First-principles data

Calculations on W(NtBu)2(NMe2)2 adsorbed on α-cristobalite SiO2(101) with 2.4 OSiMe3 and 2.4 OH per nm² (coverage 0.61 per nm², intact) with r2SCAN+rVV10 (remark: one of several forms of this termination) yield a shortest nonbonded W···H distance between adsorbate W and surface H of 3.44 angstrom and a largest change in d(C–H) from the free to the adsorbed molecule of 0.011 angstrom. With r2SCAN+rVV10, we obtain for WOCl4 adsorbate on Si(111) with a complete Si–H termination layer (coverage 0.87 per nm², intact) (remark: the gap nearly closes, so it's sensitive to the cell and method) a shortest nonbonded W···H distance between adsorbate W and surface H of 2.68 angstrom, a largest change in d(W–Cl) from the free to the adsorbed molecule of 0.009 angstrom and a largest change in d(W–O) from the free to the adsorbed molecule of -0.001 angstrom.